Computed values

At the optB86b-vdW level, the Hf2 N3 Sc1 (10$\bar{1}$0) surface in P$\bar{3}$m1, no. 164 (13.7 Å film) (remark: doubtful: it includes the strain energy of another functional's geometry) shows a surface energy per unit area of 3.40 J/m^2. At the vdW-DF-cx level, neutral antisite niobium on the iron sublattice in Fe1 Nb2 Pt1 Sn2 in I$\bar{4}$2d, no. 122 (24-atom cell) (remark: doubtful: the moment doesn't fit the electron count, so bands are partly filled on this k-mesh) shows a total magnetic moment per cell of 1.349 μB and a maximum site-projected spin moment of 0.244 μB. At the HSE06 level, the (110) surface of CaY2Pd in P4/mmm (10.0 Å film) shows an E$_{vac}$ − E$_F$ of 2.99 eV. According to r²SCAN, carbon replacing phosphorus in Hf1 P3 Rh6 Si1 in P$\bar{6}$, no. 174 (11.1% C) has a lattice constant a of 6.930 Å, a c of 3.674 Å, a mean dopant–neighbour distance over the 4 closest atoms of 2.055 Å and an atomic volume change ΔΩ/Ω$_0$ of -1.119 %.